DFT results

(10-110)-oriented GeSb2Se4 surface (R-3m, rhombohedral), outermost layer Se, subsurface Sb, from the bulk band edges; r²SCAN+rVV10; conduction band minimum below the vacuum level: 4.2 eV
monoclinic zirconium oxide (P2_1/c, monoclinic), Ca–Sr defect pair (CaZr–SrZr); HSE06 hybrid DFT (remark: the host may rearrange around Ca_Zr–Sr_Zr(-2)); total magnetisation (charge state -2): 0 μB
Cu4O9P2 (P-1, triclinic), neutral O vacancy (VO), 2i site at (0.2, 0.78, 0.8), O-rich conditions; r2SCAN meta-GGA; formation energy before relaxation: 3.27 eV; ΔM_tot: 0.0 μB
CaSr2P2 (Ibam, orthorhombic), H interstitial (H_i), under the most favorable growth conditions for the defect; r²SCAN+rVV10 with HSE06 band edges; ΔEf(q = +1) with the Fermi energy at the VBM: 0.37 eV; ΔEf(q = -1) with the Fermi energy at the VBM: 2.09 eV
Nb3S2 (I4/mmm, tetragonal); r²SCAN+rVV10; energy of exfoliation: 34.5 meV/Å²; E_exf: 77 meV/atom; monolayer density of states at the Fermi level: 0.33 per eV per atom; monolayer work function: 4.14 eV; overall nucleus-to-nucleus thickness of the 2D sheet: 5.26 Å
Ni (Fm-3m), Ga migration by the vacancy mechanism, fcc, on Ni's site, paired with a vacancy of Ni; r2SCAN meta-GGA; Em (3D): 1.32 eV; peak energy of the highest guest-atom jump: 0.72 eV; Arrhenius activation energy for diffusion: 2.69 eV; formation energy of a vacancy: 1.52 eV; solute–vacancy pair binding energy (negative = repulsive): 0.15 eV
MgMoTeO6 (magnesium telluromolybdate) (P2_12_12, orthorhombic), Mg-on-Te antisite defect (MgTe); r²SCAN+rVV10 with HSE06 band edges (remark: further charges may be stable); zero-phonon line (ZPL) for electron capture at q = -1: 2.18 eV; Franck–Condon shift for electron capture at charge -1: 1.39 eV; mean phonon energy Eph for capture of an electron by the -1 charge state: 52 meV; lower bound on the HR factor for electron capture at charge -1: 26.5; classical barrier height Eb for radiationless electron capture at defect charge -1: 0.11 eV; emission maximum assuming radiative electron capture by a center of charge -1: 0.79 eV
ordered Mg0.75Zn0.25Te (P-43m, cubic), substitutional Al on the Zn site (AlZn); r²SCAN+rVV10 with HSE06 band edges; number of unpaired electrons (q = +1): 0.00; number of unpaired electrons (q = 0): 1; number of unpaired electrons (q = -1): 0.00
(0001)-oriented RuHfSi surface (P-62m, hexagonal), outermost layer Hf3Si, subsurface Ru3Si2 and, on the other side, outermost layer Ru3Si2, subsurface Hf3Si; r2SCAN meta-GGA; mean specific surface energy: 2.79 J/m2; mean tensile surface stress averaged over in-plane directions: 2.0 N/m
Hf3TiO8 (I-42m), Ni on Hf's site, site 4d at 0 0.5 0.25; r²SCAN with HSE06 band edges; number of unpaired electrons (q = -4): 0.00
ordered Ga1.75Al0.25O3 (P-1, triclinic), substitutional Cr on the Ga site (CrGa), 2i site at (0.09, 0.09, 0.7); HSE06 hybrid DFT; (+3/+2) level relative to the valence band maximum: 0.04 eV; (+3/+2) level's depth below the conduction band minimum: 4.33 eV; (+2/+1) level relative to the valence band maximum: 0.85 eV; (+2/+1) level's depth below the conduction band minimum: 3.53 eV; (+1/0) level relative to the valence band maximum: 2.64 eV; (+1/0) level's depth below the conduction band minimum: 1.74 eV
alpha-aluminium oxide (R-3c, rhombohedral), substitutional Sn on the Al site (SnAl); HSE06 hybrid DFT; (+1/−1) level relative to the valence band maximum: 5.83 eV; (+1/−1) level's depth below the conduction band minimum: 2.27 eV
C18H6Ca3O12 (R-3), (0001) surface, ending in Ca over 3 O; r²SCAN+rVV10; surface formation energy: 0.5 J/m2
(10-10)-oriented Al3CuCo2Zr3 surface (P-62m, hexagonal), outermost layer a half-occupied layer of ZrCuAl, subsurface Al; r2SCAN meta-GGA; surface formation energy: 2.3 J/m2
hexagonal lanthanum(III) oxide, Sr–vacancy defect pair (SrLa–VLa); PBE0 (remark: the host may rearrange around Sr_La–v_La(-2); the host may rearrange around v_La(-1)); pair binding energy (positive if bound) for (Sr_La-V_La)⁻² formed from Sr_La⁻¹ + V_La⁻¹: 0.22 eV
(0001)-oriented hexagonal molybdenum phosphide surface, outermost layer Mo, subsurface P; r2SCAN meta-GGA; workfunction: 4.1 eV
(101)-oriented Ga2GeTe surface (I-42d, tetragonal), outermost layer a half-occupied layer of Te, subsurface Ga, from the bulk band edges; HSE06 hybrid DFT; VBM depth below vacuum: 5.3 eV
Pb3Li14Rb2O14 (Immm, orthorhombic), Pb vacancy (VPb), 4i site at (0, 0, 0.23); r²SCAN with HSE06 band edges; number of unpaired electrons (q = -3): 1
(10-14)-oriented Hf2CN surface (R-3m, rhombohedral), outermost layer Hf2CN, subsurface Hf2CN; r2SCAN meta-GGA; perpendicular relaxation of the outermost hafnium atoms away from the slab's central plane: -0.11 Å; perpendicular relaxation of the outermost carbon atoms away from the slab's central plane: 0.02 Å; perpendicular relaxation of the outermost nitrogen atoms away from the slab's central plane: -0.01 Å
rutile SnO2 (P42/mnm), Gd on Sn's site; r²SCAN with HSE06 band edges (remark: further charges may be stable); spectral width of the emission at T = 300 K (e⁻ capture, initial q = 0): 0.63 eV
Si (silicon), Si-vacancy-assisted migration of Si-site In, -1 charge state; RPA+ on r²SCAN's orbitals (remark: In r2SCAN, at the lowest form, the triplet lies only +0.02 eV from the closed shell before it relaxes, and it has a path only in the smaller cell; r2SCAN's gap at that k-point is only 0.46 eV in one structure, and the RPA is unsure at small gaps; this method missed its lab check); Em (3D): 2.22 eV
cubic scandium dodecaboride, dilute solid solution of tellurium; r2SCAN meta-GGA (remark: it replaces Sc); heat of solution ΔH_sol at the solubility limit: 5.94 eV; ΔV: 6.8 Å³ per solute atom
Ca4GeP4 (P4_2/nmc, tetragonal), P vacancy (VP); r²SCAN with HSE06 band edges (remark: further charges may be stable); number of unpaired electrons (q = +2): 1; number of unpaired electrons (q = +1): 0.00
(001)-oriented AlPtLa surface (Pnma, orthorhombic), outermost layer La, subsurface Pt; r2SCAN meta-GGA; direction-averaged surface stress (tensile positive): 3.3 N/m